Simulation summary

1. SiF adsorbed on Rh(100), lateral cell area: 1.16 nm²: optB88-vdW//rev-vdW-DF2 average formation energy per adsorbate at a coverage of 0.9 nm⁻², relative to gas-phase HF, SiH₄ and H₂ -3.75 eV, average formation energy per adsorbate at a coverage of 5.2 nm⁻², relative to gas-phase HF, SiH₄ and H₂ -3.84 eV, average formation energy per adsorbate at a coverage of 7.7 nm⁻², relative to gas-phase HF, SiH₄ and H₂ -3.76 eV, average formation energy per adsorbate at a coverage of 10.3 nm⁻², relative to gas-phase HF, SiH₄ and H₂ -3.50 eV, average formation energy per adsorbate at a coverage of 11.2 nm⁻², relative to gas-phase HF, SiH₄ and H₂ -3.35 eV, average formation energy per adsorbate at a coverage of 12.0 nm⁻², relative to gas-phase HF, SiH₄ and H₂ -3.20 eV
2. Zr₂Al₂O₇ in the amorphous state, one Kr atom, lowest-energy solute site in one amorphous cell, centred 1.76 Å from the nearest atom of the solute-free host, minimum solute–host separation r(Kr–O) = 2.67 Å: rev-vdW-DF2 on r²SCAN+rVV10 geometries (remark: not checked against measurements; a learned potential made the glass; bonds of the glass change) dissolution energy (referenced to the free gas, negative if favorable) 3.69 eV
3. [Pd(C₂O₄)₂]2- in aqueous media, square planar, singlet, ligand bound by 4 carboxyl O; ligand, in any protonation state: oxalate: B3LYP-D4/C-PCM with no outer waters Pd–O(carboxyl) distance 2.024 Å
4. 4H-SiC (P63mc), Sc on Si's site next to a vacancy of Si, on the quasi-cubic site of Si and the quasi-cubic site of Si, net spin 2 μB at charge -1 and 3 μB at charge -2, in a metastable form at charge -2: HISS (remark: the same atoms are lower as another defect; the spin is unsure; a lower electronic state was found; the pair isn't bound at some charges; the carrier changes its orbital on the way; one vibration describes it poorly; such barriers missed their lab check, and real ones can be far lower) classical electron capture barrier at charge -1 from the configuration coordinate diagram 0.07 eV
5. InP (F-43m), ordered alloy with Al on 1 of 8 In sites, neutral In7AlP8 cell of symmetry F-43m, in tension along [111], other stresses relaxed: RPBE (remark: not checked against measurements; earlier instabilities weren't tested) ideal tensile strength (first maximum of the true stress) 9.78 GPa, nominal tensile strain at the stress maximum 15 %, change in ideal tensile strength relative to the pure host 5.2 %
6. β-Si₃N₄(0001) with surface densities of 6.0 nm⁻² for NH₂ and 6.0 nm⁻² for NH, band of the N-C stretch of CH3 bonded to N (mixed with the N-C stretch of CH2 bonded to C and N; C-C stretch of CH3 bonded to C; the highest in wavenumber of 3 such; one mode per cell) at the reacting site after the step N-H* + Hf(NEtMe)4 → N-Hf(NEtMe)3* + HNEtMe, A_cell = 1.5 nm²: r²SCAN+rVV10 (remark: such values missed their lab check in r2SCAN+rVV10; the product may have lower forms) harmonic vibrational wavenumber ν̃ 1131 1/cm
7. the reactant complex of the gas-phase oxidative addition Ir(Me-amd)(CO)2 + CH3CH2I → Ir(Me-amd)(C2H5)I(CO)2, singlet; Me-amd: N,N'-dimethylacetamidinate: r²SCAN-D4//ωB97X-D3(BJ) (remark: not checked against measurements) H(298 K) − ΣH(free reactants, 298 K) -25.1 kJ mol⁻¹
8. an extra In atom in amorphous Ta4N, relaxed from the largest voids, mean over sites: DFT-r2SCAN (remark: a learned potential made the glass) Bader charge of In at its equilibrium site -0.70 e, In Bader volume at the local minimum 20.1 Å3, μ(In) at the equilibrium site 0 μB, nearest-neighbour distance from In at its equilibrium position 2.69 Å
9. single Nb atom on freestanding pristine monolayer 1T-HfSe₂, where the adatom comes to rest: r²SCAN+rVV10 net Bader charge of Nb 0.88 e, Hirshfeld atomic spin moment, Nb 0.56 μB, total magnetisation 1 μB, shortest Nb–Se interatomic distance 2.46 Å, shortest Nb–Hf interatomic distance 3.00 Å
10. HfN (Fm3̄m), freestanding NW (wire axis ∥ [110], D = 0.8 nm), 14 atoms/cell, cell formula Hf₇N₇, 300 K, I ∥ wire axis, site-projected within atomic spheres: DFT-r2SCAN (remark: magnetic here, unlike the bulk, perhaps spuriously; another spin state competes; gapped, so only thermal carriers conduct and the value is very unsure) proportion of the total ballistic conductance G_bal on atoms with reduced coordination 79.0 %
11. aqueous VO(OH)₂-OVO(OH)₂ + HF₂⁻ reaction (V–O cleavage, V₂O₅ cluster model), 3 additional explicit H₂O, etchant at 1 mol L⁻¹, path starting with binding of the new group at the metal center: ωB97M-V/C-PCM//B3LYP-D4 (remark: this method missed its lab check; includes the metal's uptake of water; the metal may hold too few waters; forms with a further bridge, which can be much lower, were left out) Gibbs free energy of the fourth transition state (V-O bond cleavage) relative to the separated reactants at 25 °C 14.2 kJ mol⁻¹, Gibbs free energy of the product complex relative to the separated reactants at 25 °C -10.6 kJ mol⁻¹
12. individual Cl atom on the (100) surface of Ni: r²SCAN+rVV10 (remark: this method missed its lab check on barriers) hopping diffusion barrier E_hop along the lowest-barrier direction 0.297 eV
13. outward diffusion of C at the N-terminated ε-TaN(101̄1) surface, 1.2 C atoms/nm², from the most stable subsurface site within 2.15 Å of the surface to the most stable surface site: r²SCAN+rVV10 + harmonic transition-state theory on rescaled rev-vdW-DF2 geometries and vibrations (remark: not checked against measurements; a host atom moved far off its site; metastable, as a structure with a displaced host atom lies lower; rough, as the saddle is mainly a motion of other atoms) log10 k (k in s⁻¹) at 200 °C -0.7, log10 k (k in s⁻¹) at 300 °C 1.7, log10 k (k in s⁻¹) at 400 °C 3.4
14. Ag (Fm3̄m), vacancy-assisted Li migration, replacing silver, with a silver-site vacancy as its partner: PBEsol on r²SCAN geometries (remark: the same calculation in r2SCAN missed its lab check on differences between solutes) Q with thermal equilibrium vacancies 1.68 eV, extrinsic diffusion activation energy (fixed vacancy concentration) 0.69 eV
15. NH₃* → NH₂* + H* step on the (101̄5) facet of Ru precovered with 1.2 DMPD per nm², 1.69 nm² cell, dmpd: 2,4-dimethylpentadienyl: rev-vdW-DF2 transition-state N–H bond length for the bond being broken 1.42 Å, magnitude of the imaginary vibrational wavenumber at the saddle point, slab kept rigid 1206 1/cm, net adsorbate charge at the transition state from Bader analysis -0.21 e, change in forward activation energy on including zero-point energy -0.21 eV
16. the aqueous oxidation of the Si-Si bond of SiH3-SiH3 (a cluster model of silicon) by HO2⁻, 6 further explicit waters, etchant at 1 mol/L, multistep oxidation: ωB97M-V/C-PCM//B3LYP-D4 (remark: this method missed its lab check) largest free energy barrier at 25 °C measured from the reactants or any preceding minimum 60.5 kJ mol⁻¹, log10 of the per-bond transition state theory rate in s⁻¹ at 25 °C in 1 M etchant 2.2
17. amorphous InGaZnO₄ with a surface OH density of 6.9 nm⁻², C atom (in C3H10NOSn; bonded to 3 H and Sn) of the adsorbed product of the step O-SnMe(NMe2)2* + H2O → O-SnMe(NMe2)(OH)* + HNMe2 (earlier: SnMe(NMe2)3 binds at O-H and loses NMe2 as HNMe2), adsorbate coverage of 0.86 per nm²: r²SCAN+rVV10 (remark: one small patch, and a learned potential made the glass; the surface is metastable, as it has a lower form; the product may have lower forms) interatomic distance between bonded C and H atoms 1.09 Å, interatomic distance between bonded C and Sn atoms 2.13 Å, Δz above the uppermost heavy atom of the adsorbate-free surface 2.6 Å
18. GaN(10-10), with one OH on each top Ga and one H on each top N, after adsorbing 6.1 HCl per nm², reaction HCl(g) → HCl(surface, split or whole), 0.99 nm² cell: rev-vdW-DF2//r²SCAN+rVV10 (remark: not checked against measurements; a rebuilt layer, which a real surface needn't reach) mean differential reaction energy over the range from zero to this coverage -1.00 eV, coverage-averaged reaction energy, 4.1 nm⁻² → this coverage -0.84 eV
19. α-quartz SiO2(0001) with 9.7 F per nm², etch step (*O)SiF3 + Cl(g) → *O• + SiClF3(g) (Cl• breaking the last Si-O back bond, from the Si side; once the site has reacted with 1 HF), 1.44 nm² cell: HSE06-D3(BJ)//r²SCAN+rVV10 with a ωB97M-V cluster correction (remark: not checked against measurements) product desorption energy 0.43 eV
20. gallium zinc oxide (amorphous, 2 Ga per 1 Zn), Ga atom (bonded to 4 O; 3.74 Å from the defect) at an O vacancy holding one H (charge +1; as H on metal; the missing O was bonded to 2 Ga and 1 Zn; nearest metals Ga at 2.1 Å, Zn at 2.4 Å, Ga at 2.5 Å, Ga at 2.6 Å and Zn at 3.2 Å): DFT-r2SCAN (remark: such values missed their lab check; a learned potential made the glass; the sign means little, as η is near 1) ⁷¹Ga quadrupole coupling C_Q (eQV_zz/h) 19.4 MHz, η (EFG) 0.94
21. C-type La₂O₃, B(O) defect: DFT-r2SCAN (remark: may be far off, from a poor partition) boron Bader net charge at a total defect charge of +5 2.39 e, boron Bader net charge at a total defect charge of +4 2.38 e, boron Bader net charge at a total defect charge of +3 1.06 e, boron Bader net charge at a total defect charge of +2 1.04 e, boron Bader net charge at a total defect charge of 0 -0.51 e, boron Bader net charge at a total defect charge of -1 -0.94 e
22. cubic BAs (F4̄3m), Ni(B) defect, net spin moment: 2 μB for charge -1, 1 μB for charge -2: DFT-r2SCAN (remark: this method missed its lab check) charge-state transition level (-/2-) referenced to the VBM 1.37 eV, charge-state transition level (-/2-) under the CBM 0.00 eV
23. HfZrO4 (Pc), Al on Zr's site next to Ti on Hf's site, polar orthorhombic phase, Hf and Zr in alternate (001) planes, charge -2, spin 1/2, about C1 symmetry, nucleus: Hf with 7 O at 2.02 to 2.31 Å, 3.78 Å from the atom with the most spin: DFT-HSE06 (remark: hardly checked against measurements for such a metal; the isotropic part lacks core polarization) Hf-177 isotropic HFCC 2.82 MHz, ¹⁷⁷Hf anisotropic hyperfine parameter b (A∥ = a + 2b) 0.27 MHz
24. polar orthorhombic (Pca21) HfO2 with Ba on 6.25% of the cation sites and compensating vacancies on 3.12% of the O sites, clamped to the polar phase's (111) plane at -2% biaxial strain, in its own lowest orientation, one quasi-random Hf30Ba2O62 cell: r²SCAN+rVV10 effective coordination number around Ba 6.7, mean interatomic distance from Ba to its bonded neighbors 2.583 Å, effective coordination number around Hf 6.5, mean interatomic distance from Hf to its bonded neighbors 2.111 Å, effective coordination number around O 3.2, mean interatomic distance from O to its bonded neighbors 2.112 Å
25. GaAs, O(As)-Si(As) associate, charge -1, spin 1/2, about C1 symmetry, nucleus: Ga with 4 As at 2.45 to 2.46 Å, 4.05 Å from the atom with the most spin, the lower in isotropic coupling's size of 2 such: DFT-HSE06 (remark: this charge is never the stable one) net spin within the atom's Voronoi cell 0.025 electrons, s-projected spin magnetization within the atom's PAW sphere 0.008 electrons, atomic p spin population ρp (PAW sphere) 0.011 electrons, atomic d spin population ρd (PAW sphere) 0.003 electrons
26. bixbyite Y₂O₃, N(O)-V(Y) associate, charge +1, spin 1/2, on the Y site with 6 O at a mean 2.28 Å, about C1 symmetry, nucleus: O with 1 N at 1.36 Å and 3 Y at 2.43 to 2.74 Å, 1.36 Å from the atom with the most spin, mean of 2 alike: r²SCAN on HSE06 geometries ¹⁷O quadrupole coupling constant -11.5 MHz, net spin within the atom's Voronoi cell 0.150 electrons
27. indium zinc oxide (amorphous, 1 In per 2 Zn), O atom (bonded to 4 Zn; 3.05 Å from the defect) at an O vacancy (charge 0; the missing O was bonded to 2 In and 2 Zn; nearest metals In at 1.8 Å, Zn at 1.8 Å, Zn at 2.5 Å, In at 2.7 Å and Zn at 3.1 Å): HSE06 on r²SCAN geometries (remark: such values missed their lab check; a learned potential made the glass) ¹⁷O quadrupolar coupling constant C_Q -3.91 MHz
28. PtSi (Pnma), freestanding NW (wire axis ∥ [100], D = 0.98 nm), longitudinal transport at 300 K, one 28-atom Pt₁₄Si₁₄ unit per period: PBEsol on rescaled r²SCAN geometries (remark: not checked against measurements; partly reconstructed from the ideal cut) ballistic conductance for a Fermi level shift of -0.2 eV 4.08 G₀, ballistic conductance for a Fermi level shift of -0.1 eV 3.71 G₀, ballistic conductance for a Fermi level shift of +0.1 eV 3.15 G₀, ballistic conductance for a Fermi level shift of +0.2 eV 3.98 G₀
29. a single Cu adatom on two layers of pseudomorphic Zn on Cu(100): DFT-PBEsol (remark: the same calculation in r2SCAN+rVV10 missed its lab check on metal adatoms; the adatom is metastable, as it's lower once it enters or rearranges the surface; the adatom is partly embedded, or the surface buckles under it; the added element's arrangement is assumed) E_ads (vs. isolated atom, negative = bound) -3.485 eV
30. indium zinc oxide (amorphous, 5 In per 1 Zn), 102 O atoms, undefected host, quenched structure no. 6: LAK on r²SCAN geometries (remark: such values missed their lab check; a learned potential made the glass) mean absolute C_Q(¹⁷O) (all sites) 2.65 MHz, magnitude of the ¹⁷O quadrupole coupling constant C_Q averaged over the 28 atoms with 3 metal nearest neighbors 3.73 MHz, magnitude of the ¹⁷O quadrupole coupling constant C_Q averaged over the 74 atoms with 4 metal nearest neighbors 2.24 MHz
31. SiH₄ on the Ni-terminated (100) surface of δ-Ni₂Si (axes b < a < c) bearing 5.7 Cl atoms per nm², lateral cell area: 1.05 nm²: rev-vdW-DF2 (remark: this method missed its lab check on clean surfaces) energy of adsorption (negative = exothermic) -1.42 eV, ΔE_ads relative to the clean surface (positive = weaker adsorption) 0.27 eV
32. the gas-phase abstraction Ir(Me-amd)(CO)2 + O → Ir(CH3NC(CH3)NCH2)(CO)2 + OH, Me-amd: N,N'-dimethylacetamidinate: PBE0-D3(BJ)//ωB97X-D3(BJ) (remark: the same calculation in ωB97M-V missed its lab check on activation energies) activation enthalpy at 298 K relative to the separated reactants on the triplet surface -65.9 kJ mol⁻¹